Crystal; Case; Functional; Remark; Al 2p3/2 core-electron binding energy (CEBE) from the adsorbate-free substrate's vacuum level on a scale anchored to one measured line [eV]
clean α-Al₂O₃(0001) slab; "surface Al atom (bonded to 3 O, and to Cl of the adsorbate; 0.4 Å above the adsorbate-free surface's top heavy atom; one of 3 alike) beside reacted NbCl5 (split into Cl4Nb (on Al and O) and Cl (on Al)), areal coverage of 0.73 per square nanometer"; PBEsol ΔSCF on r2SCAN+rVV10 geometries; "its lab check passed, but had no case like this; its calibration, in a metal, may not carry over; other products may be lower"; 78.84